## HN(CH3)2 adsorbed on Co(0001)
r2SCAN+rVV10//rev-vdW-DF2 results
remark: the same calculation in rev-vdW-DF2 missed its lab check on binding energies
harmonic free energy of adsorption at 10 Pa (200 °C): 0.05 eV
harmonic free energy of adsorption at 10 Pa (300 °C): 0.30 eV
harmonic free energy of adsorption at 10 Pa (400 °C): 0.55 eV